Computed values

LiYPdSi (F-43m)
functional: DFT (PBEsol)
c44: 52.61 GPa
Hill-averaged Poisson ratio: 0.314
longitudinal sound speed in the polycrystalline material: 5.258 km s⁻¹
transverse elastic wave velocity in the polycrystal: 2.739 km s⁻¹
Debye temperature derived from elastic moduli: 360.4 K

Mg2Sc2Cu (I4/mmm)
functional: SevenNet-0 (machine-learned potential)
c44: 21.17 GPa
Hill-averaged Poisson ratio: 0.386
longitudinal sound speed in the polycrystalline material: 5.178 km s⁻¹
transverse elastic wave velocity in the polycrystal: 2.231 km s⁻¹
Debye temperature derived from elastic moduli: 271.1 K